First-principles data

Calculations on ordered Cu<sub>2</sub>GeTe<sub>2.5</sub>Se<sub>0.5</sub> [No. 1] with DFT-PBEsol yield a density of states within about 0.4 eV of the Fermi level of 0.287 states/eV per atom and an energy of mixing from Cu2GeSe3 and Cu2GeTe3 in the Cmc21 structure of 3.685 meV/atom.

Calculations on La2IrAg [R-3m] with DFT-r2SCAN (remark: doubtful) yield a density of states within about 0.2 eV of the Fermi level of 0.394 states/eV per atom.

With DFT-r2SCAN, we obtain for the (100) facet of ZrIrAs [No. 44] (film thickness 6.2 Å) a surface energy of 1.71 J/m2.

With MACE-MPA-0 (machine-learned potential), we obtain for TaRhCu<sub>2</sub>Ni<sub>2</sub> [No. 44] a formation energy of -0.20 eV/atom.

Calculations on the neutral Va<sub>Ta</sub> defect (site 2 of 2) in Ta<sub>2</sub>NbV<sub>3</sub>N<sub>6</sub> [No. 174] (36 atoms/cell) with DFT-HSE06 yield a density of states within about 0.4 eV of the Fermi level of 0.183 states/eV per atom.

With DFT-r2SCAN, we obtain for the (100) facet of Ba<sub>4</sub>SbTe<sub>2</sub>Br [No. 139] (film thickness 13.8 Å) an ionization energy of 3.38 eV.

With HISS, we obtain for the (100) facet of Sc<sub>4</sub>FeCo<sub>3</sub> [No. 139] (film thickness 4.3 Å) a density of states within about 0.2 eV of the Fermi level of 0.445 states/eV per atom, a spin polarisation near the Fermi level of 8.42 % and a largest spin moment on one atom of 3.056 μB.

With DFT-r2SCAN, we obtain for Ga<sub>2</sub>AlN<sub>2</sub>As [No. 156] a lattice constant a of 3.402 Å and a lattice constant c of 17.15 Å.

Calculations on Mo-site vanadium in YMoN<sub>3</sub> [No. 15] (on 1 of 8 sublattice sites) with WC yield a calculated widest gap near the Fermi level of 1.783 eV and a calculated gap between filled and empty levels of 0.078 eV.

Calculations on the Pb<sub>Pt</sub> defect (next to 2 Cu and 10 Pt) in Pt<sub>7</sub>Cu [No. 225] (Pb doping level: 1.79%) with DFT-r2SCAN yield a lattice constant a of 7.826 Å, a mean distance from the doped site to its 12 nearest neighbours of 2.807 Å and a change in volume per atom of 0.720 %.

Calculations on the (010) surface of Rb2CuVS4 [Fddd] (9.9 Å film) with DFT-HSE06 yield a surface energy of 0.26 J/m2.

Calculations on a thin (110)-oriented layer of Pb<sub>3</sub>SnSe<sub>4</sub> (film thickness ~12 Å, {100}-oriented with respect to the parent cubic axes, Ge in place of the outermost Sn) with DFT-r2SCAN yield an electron affinity of 3.29 eV.

With MACE-MPA-0 (machine-learned potential), we obtain for the neutral V<sub>Ge</sub> defect (site 5 of 5) in SnGe<sub>11</sub> [No. 157] (in the germanium-rich limit, using a cell of 36 atoms) a formation energy of 2.03 eV.

With PET-OMat-S (machine-learned potential), we obtain for ordered BeZn<sub>0.5</sub>Hg<sub>0.5</sub>S<sub>2</sub> [No. 6] a transverse speed of sound in a polycrystal of 2.835 km/s and an elastic Debye temperature of 356.2 K.

Calculations on the neutral Cd<sub>i</sub> defect in Cd<sub>4</sub>Zn<sub>3</sub>S<sub>6</sub>Se [No. 160] (42-atom simulation cell, with respect to the elemental phases) with PBEsol+D3 (remark: doubtful: it includes the strain energy of another functional's geometry) yield a formation energy of 1.79 eV.

Calculations on the neutral V<sub>O</sub> defect (next to 2 Ge and 1 Mg) in ordered Mg<sub>2</sub>Sn<sub>1.5</sub>Ge<sub>1.5</sub>O<sub>8</sub> [No. 156] (26 atoms/cell) with DFT-r2SCAN yield a mean outward shift of the defect site's first shell of neighbours of 0.077 Å and a largest shift of a host atom of 0.352 Å.